{"formula": "Ga7Hg", "sg": "Fm-3m, No. 225", "xc": "r²SCAN", "bulk modulus K [GPa]": 58}
{"formula": "Ag5Hf", "sg": "P4/mmm, No. 123", "case": "ε_biax = +2% in the (001) plane, all other strains zero", "xc": "HSEsol", "DOS within ~0.2 eV of EF [states/eV per atom]": 0.465, "strain energy [meV per atom]": 9.633, "avg. in-plane stress (+ = tension) [GPa]": 4.071}
{"formula": "LuZrTi2P2", "sg": "I4mm", "case": "-0.75% biaxial strain in the (001) plane", "xc": "r²SCAN", "cell length a [Å]": 3.717, "unit-cell parameter c [Å]": 14.67, "calculated density [g/cm^3]": 6.943, "average nearest-neighbour interatomic distance [Å]": 2.662, "distance from titanium to the closest atom in its first coordination shell [Å]": 2.619, "d_max from Ti to its first coordination shell [Å]": 2.642}
{"formula": "otavite (CdCO3)", "sg": "R-3c", "case": "at 4.5 GPa", "xc": "PBEsol", "C33 [GPa]": 115.3, "C44 [GPa]": 41.01, "polycrystalline Poisson's ratio ν (Hill average)": 0.363, "longitudinal sound velocity vl (polycrystalline) [km s⁻¹]": 5.785, "transverse wave speed cT in a polycrystalline solid [km s⁻¹]": 2.681, "θD from the mean sound velocity [K]": 404.2}